Computed values

PET-OMat-S (machine-learned potential) gives the TiNiSi2 (100) surface (Pmmn, #59) (7.7 Å film) a surface energy of 1.28 J/m2.